Calculated properties

[HSE06] K₂FeF₅ in C2/m: largest absolute integrated magnetization in any Fe atomic sphere = 4.07 Bohr magnetons, largest absolute integrated magnetization in any F atomic sphere = 0.12 Bohr magnetons [lab value: K2FeF5 (Pna21): ordered moment 3 μB (for Fe, neutron diffraction)]
[r2SCAN] Nb₂V₃Fe in R3̄m: bulk modulus K = 192 GPa